Simulation summary

| Crystal | System | Functional | Remark | Result |
|---|---|---|---|---|
| NH on the (0001) face of low-quartz SiO2 bearing 9.7 geminal silanol groups per nm² | molecular adsorption, coverage 0.70 nm⁻² | RPBE-D3//r2SCAN+rVV10 | the same calculation in r2SCAN+rVV10 missed its lab check; at best metastable, as a reacted form is lower in r2SCAN+rVV10 | E_ads (negative for stable adsorption) -0.37 eV |
| SiMe3Cl adsorbed on Si0.5Ge0.5(100)-(2×1), with one H on each dimer atom | molecular adsorption, coverage 0.82 nm⁻² | RPA+rSE@PBEsol//r2SCAN+rVV10 | not checked against measurements; one random arrangement of the alloy | E_ads (negative for stable adsorption) -0.33 eV |
| bare m-HfO2(-111) with adsorbed CH2 | molecular adsorption, coverage 0.76 nm⁻² | HSE06-D3//r2SCAN+rVV10 | not checked against measurements; a bond of the surface opens | E_ads (negative for stable adsorption) -3.26 eV |
| N2H4 adsorbed on Mo(110) precovered with 5.3 Br per nm² | 1.12 nm² cell | RPBE//rev-vdW-DF2 | the same calculation in rev-vdW-DF2 missed its lab check on clean surfaces; the layer rearranges into a higher form than its reference, and a lower one may exist | adsorption energy (negative values indicate binding) -0.35 eV; change in adsorption energy relative to the clean surface (positive = weaker binding) 0.56 eV |